Calculated properties

Q: What does rev-vdW-DF2 give for inward diffusion of F at the Al-terminated NiAl(100) surface (the most weakly bound atom of an adsorbed layer of 10.6 F atoms/nm² (7 per cell), with the others left on the surface, from its most stable site on the surface to that up to 2.15 Å deep) (remark: not checked against measurements; metastable, as a structure with a displaced host atom lies lower; a lower minimum on the outer side makes the barrier from there higher; rough, as the saddle is mainly a motion of other atoms; the saddle leads to a state with a displaced host atom)?
A: The barrier zero-point correction ΔZPE is 0 eV and the attempt frequency at 300 °C is 7.9e+11 s⁻¹.